tetragonal Al2 Ga1 P4 Sc1 (P4/mmm, No. 123) (+2% isotropic strain within the (001) plane) was studied in GFN1-xTB (tight binding), where its elastic strain energy equals 7.700 meV per atom and its average in-plane normal stress (+ tensile, − compressive) equals 3.473 GPa.
Within GFN1-xTB (tight binding), Sn2GeSi (Pmm2) (+1.5% biaxial strain in the (100) plane) is found to have an elastic strain energy of 3.791 meV per atom and an average in-plane normal stress (+ tensile, − compressive) of 1.340 GPa.
Within GGA-PBEsol, HgCd7S6Te2 (P3m1) (-1% biaxial strain in the (0001) plane) is found to have an elastic strain energy of 1.771 meV per atom and an average in-plane normal stress (+ tensile, − compressive) of -0.913 GPa.
monoclinic ordered MoSe$_{1.25}$Te$_{0.75}$ (Pm, No. 6) ((001) biaxial strain, ε$_∥$ = -1.5%, ε$_⊥$ = 0) was studied in PBE+D3(BJ), where its elastic strain energy equals 6.123 meV per atom and its average in-plane normal stress (+ tensile, − compressive) equals -3.141 GPa.
Within PET-MAD-S 1.6 (machine-learned potential), orthorhombic Ge1 O8 Si1 Sn2 (Immm, No. 71) (-1.5% isotropic strain within the (001) plane) is found to have an elastic strain energy of 10.91 meV per atom and an average in-plane normal stress (+ tensile, − compressive) of -11.68 GPa.
Within PET-OMAD-S (machine-learned potential), hexagonal Br1 P1 Ti2 (P$\bar{6}$m2, No. 187) ((0001) biaxial strain, ε$_∥$ = +2%, ε$_⊥$ = 0) is found to have an elastic strain energy of 6.315 meV per atom and an average in-plane normal stress (+ tensile, − compressive) of 2.807 GPa.
Within PET-OMAD-S (machine-learned potential), trigonal As1 Ga1 In1 Sb1 (P3m1, No. 156) (+1.5% isotropic strain within the (0001) plane) is found to have an elastic strain energy of 3.698 meV per atom and an average in-plane normal stress (+ tensile, − compressive) of 1.393 GPa.
cubic O7 W1 Zn4 (F$\bar{4}$3m, No. 216) (+2% isotropic strain within the (111) plane) was studied in SCAN (remark: doubtful: it includes the strain energy of another functional's geometry), where its elastic strain energy equals -4.887 meV per atom.
Within SevenNet-0 (machine-learned potential), Mo6PtAl (P-4m2) (+3% uniaxial strain along [100], other dimensions held) is found to have an elastic strain energy of 17.83 meV per atom and an axial stress under uniaxial loading (tensile positive) of 11.73 GPa.
beta-yttrium pyrosilicate (+2.25% shear, axes [010] and [100]) was studied in SevenNet-l3i5 (machine-learned potential), where its elastic strain energy equals 1.038 meV per atom and its shear component of the stress tensor equals 1.102 GPa.
Within rigid-ion Morse (force field), monoclinic ordered Ge$_{0.5}$Si$_{0.5}$O$_2$ (P2$_1$/c, No. 14) (uniaxially strained by +1.5% along [001]) is found to have an elastic strain energy of 2.165 meV per atom and an axial stress under uniaxial loading (tensile positive) of 5.256 GPa.
Within LDA, Cs2PbSnI6 (Pmc21) (+1.5% biaxial strain in the (001) plane, other dimensions held) is found to have an elastic strain energy of 2.159 meV per atom and an average in-plane normal stress (+ tensile, − compressive) of 0.555 GPa.
Within GGA-PBEsol, monoclinic C2 K1 La1 O6 (Cm, No. 8) (-1.5% isotropic strain within the (001) plane) is found to have an elastic strain energy of 1.970 meV per atom and an average in-plane normal stress (+ tensile, − compressive) of -1.360 GPa.
K2Li8TaNbO10 (P1) (-0.8% biaxial strain in the (010) plane) was studied in SevenNet-0 (machine-learned potential), where its elastic strain energy equals 0.725 meV per atom and its average in-plane normal stress (+ tensile, − compressive) equals -1.286 GPa.
Within CHGNet 0.3.0 (machine-learned potential), a sheet of W2MoS5Se (+0.5% uniaxial strain along a shortest lattice vector) is found to have an elastic strain energy of 0.160 meV per atom and an in-plane uniaxial stress (+ tensile, − compressive) of 0.343 N/m.
rhombohedral Li$_8$PbO$_6$ (octalithium plumbate) (R$\bar{3}$, No. 148) (uniaxially strained by +0.8% along [0001]) was studied in SevenNet-0+D3(BJ) (machine-learned potential), where its elastic strain energy equals 0.216 meV per atom and its axial stress under uniaxial loading (tensile positive) equals 0.973 GPa.
Within GGA-PBEsol, a 2D slab of ordered Zr$_{0.5}$Ti$_{0.5}$Se$_2$ (+0.5% in-plane biaxial strain) is found to have an elastic strain energy of 0.458 meV per atom and a mean in-plane 2D stress (positive = tensile) of 0.410 N/m.
tetragonal C1 O2 Ti2 (I$\bar{4}$m2, No. 119) (uniaxially strained by +1% along [100]) was studied in r²SCAN, where its elastic strain energy equals 0.756 meV per atom and its axial stress under uniaxial loading (tensile positive) equals 1.804 GPa.
Within GGA-PBEsol, orthorhombic Mo1 Si4 Ti3 (Pmmm, No. 47) (-1.5% isotropic strain within the (010) plane) (remark: doubtful) is found to have an elastic strain energy of 6.801 meV per atom.
cubic ordered AlSb$_{0.25}$As$_{0.75}$ (P$\bar{4}$3m, No. 215) (-0.75% isotropic strain within the (001) plane) was studied in PET-OMAD-S+D3(BJ) (machine-learned potential), where its elastic strain energy equals 0.743 meV per atom and its average in-plane normal stress (+ tensile, − compressive) equals -0.690 GPa.
YbNiSb (F-43m) (+1.2% biaxial strain in the (001) plane) was studied in SevenNet-l3i5 (machine-learned potential), where its elastic strain energy equals 2.724 meV per atom and its average in-plane normal stress (+ tensile, − compressive) equals 1.662 GPa.
Within GFN1-xTB (tight binding), CuAu-ordered Ga2PAs (P-4m2) (-1% biaxial strain in the (100) plane) is found to have an elastic strain energy of 1.811 meV per atom and an average in-plane normal stress (+ tensile, − compressive) of -1.266 GPa.
trigonal ordered MoS$_{1.5}$Se$_{0.5}$ (P3m1, No. 156) (+3% uniaxial deformation along [1$\bar{1}$00], cell otherwise fixed) was studied in GGA-PBE (remark: doubtful: it includes the strain energy of another functional's geometry), where its elastic strain energy equals -3.183 meV per atom.
Within CHGNet 0.3.0+D3(BJ) (machine-learned potential), PbZrO3 (Amm2) (+0.8% biaxial strain in the (001) plane) is found to have an elastic strain energy of 1.113 meV per atom and an average in-plane normal stress (+ tensile, − compressive) of 1.495 GPa.
Within GFN1-xTB (tight binding), rhombohedral Co3 Ge1 Ni1 Si3 (R3, No. 146) (-2% isotropic strain within the (0001) plane) is found to have an elastic strain energy of 6.518 meV per atom and an average in-plane normal stress (+ tensile, − compressive) of -4.497 GPa.
monoclinic Cl6 Ge1 K2 Sn1 (Pm, No. 6) (-0.75% isotropic strain within the (100) plane) was studied in LAK, where its elastic strain energy equals 0.394 meV per atom and its average in-plane normal stress (+ tensile, − compressive) equals -0.188 GPa.
Within r²SCAN, Li2CuSb (F-43m) (+2% biaxial strain in the (001) plane) is found to have an elastic strain energy of 2.794 meV per atom and an average in-plane normal stress (+ tensile, − compressive) of 1.463 GPa.
tetragonal B7 N6 P1 (I$\bar{4}$m2, No. 119) (+0.75% isotropic strain within the (001) plane) was studied in PET-OMAD-S (machine-learned potential), where its elastic strain energy equals 1.437 meV per atom and its average in-plane normal stress (+ tensile, − compressive) equals 4.664 GPa.
tetragonal Ge3 Ta5 (I4/mcm, No. 140) (-0.75% isotropic strain within the (001) plane) was studied in PET-OMat-S (machine-learned potential), where its elastic strain energy equals 2.230 meV per atom and its average in-plane normal stress (+ tensile, − compressive) equals -2.888 GPa.
monoclinic ordered Hf$_{0.5}$Ti$_{0.5}$O$_2$ (Pc, No. 7) ((001) biaxial strain, ε$_∥$ = +1%, ε$_⊥$ = 0) was studied in GGA-PBE, where its elastic strain energy equals 2.879 meV per atom and its average in-plane normal stress (+ tensile, − compressive) equals 4.566 GPa.
goethite (HFeO$_2$) (Pnma, No. 62) (+2% isotropic strain within the (010) plane) was studied in SevenNet-0 (machine-learned potential), where its elastic strain energy equals 4.740 meV per atom and its average in-plane normal stress (+ tensile, − compressive) equals 4.104 GPa.
orthorhombic Cd2 Hg1 Te3 (C222, No. 21) ((001) biaxial strain, ε$_∥$ = +3%, ε$_⊥$ = 0) was studied in GGA-PBE, where its elastic strain energy equals 13.08 meV per atom and its average in-plane normal stress (+ tensile, − compressive) equals 1.921 GPa.